According to DFT-r2SCAN, ordered Ba0.75Sr0.25HN (Imm2, no. 44) has an electron effective mass m* of 0.36 mₑ. According to r2SCAN+rVV10, SnZnO2 (P63mc, no. 186) has an electron effective mass m* of 0.44 mₑ. At the DFT-PBEsol level, Sr4Sb2O (I4mm, no. 107) shows an electron effective mass m* of 0.20 mₑ. At the DFT-r2SCAN level, BaZrS3 (C2/m) shows an electron effective mass m* of 0.29 mₑ. According to DFT-PBEsol, NaLuTe2 (R-3m, no. 166) has an electron effective mass m* of 0.41 mₑ. According to r2SCAN+D3(BJ), As4Te4SeS (P2/m) has an electron effective mass m* of 0.11 mₑ. At the DFT (LDA) level, InAlS3 (R3m) (remark: doubtful) shows an electron effective mass m* of 0.21 mₑ. According to DFT-PBEsol, KTlCu2Br2Cl2 (C2, no. 5) has an electron effective mass m* of 2.85 mₑ. At the DFT-PBEsol level, LiAg3TiSeS3 (R3m, no. 160) (remark: doubtful) shows an electron effective mass m* of 1.64 mₑ. According to DFT-r2SCAN, CsAlSbH (R3m, no. 160) (remark: doubtful: two programs disagree under PBEsol) has an electron effective mass m* of 0.32 mₑ. According to DFT-HSE06, Ba2Ag5LaSe5S (Cm, no. 8) has an electron effective mass m* of 0.57 mₑ. According to DFT-PBEsol, BaHfN2 (I-42d) has an electron effective mass m* of 0.35 mₑ. At the optB88-vdW level, LiCaP (P-62m, no. 189) shows an electron effective mass m* of 0.38 mₑ. At the DFT-r2SCAN level, SrAg2SiSSe3 (P1, no. 1) shows an electron effective mass m* of 0.23 mₑ. According to HSE03+SOC, K5AuO2Te (P4/mmm) has an electron effective mass m* of 0.88 mₑ. At the DFT-PBEsol level, AcZn2VN4 (I-42m, no. 121) shows an electron effective mass m* of 0.87 mₑ. According to DFT-HSE06, Hg3PbS4 (P-43m, no. 215) has an electron effective mass m* of 0.42 mₑ. At the DFT-r2SCAN level, TlInS2 (R3m, no. 160) shows an electron effective mass m* of 0.30 mₑ. According to r2SCAN+D3(BJ)-ATM, Na6AsPS8 (Pm, no. 6) (remark: doubtful) has an electron effective mass m* of 2.08 mₑ. According to HSE12, ordered Cs2CaTe0.5S1.5 (Cm, no. 8) has an electron effective mass m* of 0.33 mₑ. According to DFT-HSE06, BaSrCdSb2 (Cmc21, no. 36) has an electron effective mass m* of 0.27 mₑ. At the DFT-HSE06 level, BaLi2HfSe3S (Cm, no. 8) shows an electron effective mass m* of 0.73 mₑ. According to MGGAC, Te2As2Se (R-3m, no. 166) (remark: doubtful) has an electron effective mass m* of 0.15 mₑ. At the AK13 level, ordered CsAl0.5Ga0.5F4 (I4/mmm, no. 139) shows an electron effective mass m* of 0.99 mₑ.